| Compound | Space group | Functional | Calculated smallest direct gap [eV] |
|---|---|---|---|
| BaMgSi | Pnma | r2SCANh | 0.552 |